{"formula": "YF3 (010) surface", "case": "ligand transfer F* + TiCl4 → Cl* + TiFCl3, which hands Cl to a top Y atom (originally bonded to 8 F), 1.66 nm² cell", "xc": "ωB97M-V//r²SCAN+rVV10", "remark": "r2SCAN+rVV10 missed its lab check on barriers; a higher saddle may lie on the way; a lower path may exist; a more strongly bound state lies off this path; the saddle may be that of another motion", "effective barrier including desorption, defined as the largest rise from any state to a later state [eV]": 1.08}
{"formula": "H-terminated Si(100)-(2×1) with one H per dimer atom", "case": "reaction Si-H* + Ni(acac)2 → Si-Ni(acac)* + Hacac (ligand exchange on a hydrogen-ended surface), 1.18 nm² cell", "xc": "r²SCAN+rVV10", "remark": "not checked against measurements", "energetic span of the reaction path, desorption included (largest rise from any state to a later one) [eV]": 1.42}